Computed values

one-shot HSE06 on r²SCAN+rVV10 orbitals and geometries predicts that a freestanding HfO₂ membrane with (110) faces and 6 cation layers, derived from the tetragonal P42/nmc polymorph (planes indexed using lattice constants 3.6, 3.6, 5.2 Å, after adsorption of 2 HF on each face of the 26 Å² cell) (remark: not checked against measurements) has a total energy of the corresponding bulk phase relative to the bulk m-phase (P21/c) of 155.5 meV per cation.
LDA on r²SCAN+rVV10 geometries gives a freestanding Hf₀.₅Zr₀.₅O₂ membrane with (110) faces and 6 cation layers, derived from the tetragonal P42/nmc polymorph (indexed using lattice parameters 3.6, 3.6 and 5.2 Å, alternating planes of hafnium and zirconium, uptake of 1 NH₃ per 26 Å² cell on each face) (remark: not checked against measurements) a total energy of the corresponding bulk phase relative to the bulk m-phase (P21/c) of 84.7 meV per cation.